First-principles data

At the rVV10 level, Bi5SbS4Te5 [P1] shows a lattice constant a of 4.300 Å, a lattice constant b of 10.32 Å and a lattice constant c of 11.35 Å.

At the DFT (r2SCAN) level, a Mg dopant on a Pb site in plattnerite (PbO2) (x_Mg = 25%) shows a lattice constant a of 4.929 Å, a lattice constant c of 3.356 Å, a mean distance from the doped site to its 6 nearest neighbours of 2.094 Å and a change in volume per atom of -3.624 %.